Calculated properties

Task: estimate the r2SCAN+rVV10 result for the reaction H* + H* → H2(g) (recombinative desorption) at two neighbouring atoms of a step's edge (Si-H and Si-H) on H-covered 4H-SiC(000-1) with bilayer steps (2.62 nm² cell).
Answer: d(H–H) at the TS (bond formed) 0.78 Å, TS bond length of the shorter of the two Si–H bonds that are cleaved 2.47 Å, TS bond length of the longer of the two Si–H bonds that are cleaved 2.50 Å and lower bound on the TS imaginary frequency 328 cm-1

Task: estimate the r2SCAN-D4/SMD//B3LYP-D4 with 12 explicit outer waters result for [Sn(HO2)(OH)3(H2O)2] = [Sn(HO2)(OH)4(H2O)]⁻ + H⁺ in aqueous solution (ligand, in any protonation state: peroxide) (remark: the same calculation in ωB97M-V/SMD missed its lab check; the method's mean absolute error on like measurements is 2.6 log units).
Answer: acid dissociation exponent at 25 °C 2.6

Q: What does r2SCAN molecular dynamics give for one impact of a neutral 25 eV Ar atom on fluorinated monoclinic HfO2(-111), with 18.3 F per nm² (incident along the normal, on a line that passes 1.14 Å from F 1.0 Å above the top and 1.30 Å from Hf 0.5 Å below the top, slab at 0 K, depths below the host's highest atom, negative above it) (remark: one trajectory, not a mean)?
A: The instantaneous penetration depth of the projectile at 37.3 fs is -0.79 Å, the instantaneous penetration depth of the projectile at 56.1 fs is -0.43 Å, the instantaneous penetration depth of the projectile at 98.1 fs is -1.35 Å, the instantaneous penetration depth of the projectile at 116.1 fs is -1.97 Å, the instantaneous penetration depth of the projectile at 134.1 fs is -2.61 Å and the instantaneous penetration depth of the projectile at 170.1 fs is -3.90 Å.

Q: What does r2SCAN meta-GGA give for an O atom (bonded to 1 In, 1 Ga and 1 Zn; 3.91 Å from the defect) at interstitial H (charge -1; as H on metal; nearest metals In at 1.9 Å, Zn at 2.1 Å, Ga at 2.1 Å, Zn at 2.3 Å and In at 3.1 Å) in InGaZnO4 in the amorphous phase (remark: not checked against measurements; a learned potential made the glass; usually not the lowest form at this charge; without the cell's charged background, about 0.2 eV higher per unit of positive charge; with the core hole its sign may differ)?
A: The initial-state ΔBE(O 1s) vs. the O mean in the defect-free film is -0.32 eV and the initial-state contribution to the O 1s binding energy shift, referenced to the same atom with no defect present is -0.15 eV.

Task: estimate the PBEsol (partly with r2SCAN force constants) + T-matrix result for the O_{As} defect in gallium arsenide (q = -1, with off-site relaxation of the oxygen atom) (remark: not checked against measurements; the defect's scattering is probably a little low; a weak resonance can come from the cell's size; from a small supercell, whose images affect the defect strongly; rough, as an atom is too loosely held to be harmonic).
Answer: ν_res for phonon scattering 0.59 THz

Q: What does RPBE on rescaled r2SCAN geometries give for a free-standing 0.48 nm diameter [100] nanowire of Mo3Si [Pm-3n] (6 atoms per repeat, as Mo4Si2, 300 K, current along the wire) (remark: not checked against measurements)?
A: The ballistic conductance G with a rigid -0.2 eV shift of the Fermi level is 3.51 G₀, the ballistic conductance G with a rigid -0.1 eV shift of the Fermi level is 0.595 G₀, the ballistic conductance G with a rigid +0.1 eV shift of the Fermi level is 0.587 G₀ and the ballistic conductance G with a rigid +0.2 eV shift of the Fermi level is 2.36 G₀.

Q: What does B2GP-PLYP-D3(BJ)//ωB97X-D3(BJ) give for gaseous Li(OH) (name: hydroxolithium) (remark: not checked against measurements; more diffuse functions might bind the anion more)?
A: The EA_ad is 0.22 eV and the anion vertical electron detachment energy (VEDE) is 0.21 eV.

Q: What does r2SCAN+rVV10 give for an unsupported ultrathin film of alpha-phase Al2O3 (corundum, R-3c) consisting of 6 cation layers parallel to (0001) (bare slab, Miller indices for a 4.8 × 4.8 × 13.0 Å cell) (remark: not checked against measurements)?
A: The ⟨d_bond⟩ in cation layer 1 from the surface (both faces averaged) is 1.798 Å, the ⟨d_bond⟩ in cation layer 2 from the surface (both faces averaged) is 1.900 Å and the ⟨d_bond⟩ in cation layer 3 from the surface (both faces averaged) is 1.902 Å.

Task: estimate the HSE06 on r2SCAN geometries result for substitutional As on the In sublattice at an anti-phase boundary on (110) in cubic indium phosphide [F-43m, cubic] (translated along the interface relative to the ideal geometry, total charge 0) (remark: not checked against measurements).
Answer: ΔE_seg (site adjacent to the fault plane, nearest position, negative = segregation favored) -0.616 eV

Task: estimate the r2SCAN meta-GGA result for one impact of a neutral 15 eV Ar atom on Br/Si(100)-(2×1) (two Br per dimer, one on each atom) (incident along the normal, on a line that passes 0.93 Å from Br 2.1 Å above the top and 0.70 Å from Si at the top, slab at 0 K, at the moment of the greatest force on the projectile) (remark: not checked against measurements; one trajectory, not a mean).
Answer: potential energy relative to the slab at rest and the projectile at infinity 8.44 eV

Task: estimate the RPBE ΔSCF on r2SCAN+rVV10 geometries result for a C atom (in C10H9Ru; bonded to H, 2 C and Ru; one of 8 alike) of the adsorbed product of the step RuCp2 → C10H9Ru* + H* (RuCp2 dissociates at a C-H bond of a ring) on Ru(0001)-p(2×2)-O (θ = 1/4, hcp sites) (coverage 0.99 × 10¹⁴ cm⁻²) (remark: not checked against measurements; the product may have lower forms; the hole is probably overscreened in this small cell; a charge-transfer final state, so the main line may lie higher).
Answer: C 1s core-level shift (CLS) referenced to C with one H, 2 C and one Ru as neighbors in the free ruthenocene molecule, with the adsorbate-free substrate's work function added -0.21 eV

Task: estimate the r2SCAN meta-GGA result for an O atom (of a hydroxyl; neighbours Zn at 1.99 Å (which has 4 O), In at 2.23 Å (6 O), In at 2.35 Å (7 O); H at 0.969 Å; 0.97 Å from the defect) at interstitial H (charge -1; as a hydroxyl; nearest metals Zn at 2.3 Å, In at 2.6 Å, In at 2.7 Å, In at 3.0 Å and In at 3.0 Å) in amorphous In-Ga-Zn oxide (In:Ga:Zn = 2:1:1) (remark: not checked against measurements; a learned potential made the glass; it may ionize in a larger cell; metals trap two of the electrons, and in HSE06 such forms are almost never as stable as charge +1; without the cell's charged background, about 0.2 eV higher per unit of positive charge; with the core hole its sign may differ).
Answer: initial-state ΔBE(O 1s) vs. the O mean in the defect-free film 0.98 eV and initial-state contribution to the O 1s binding energy shift, referenced to the same atom with no defect present 1.71 eV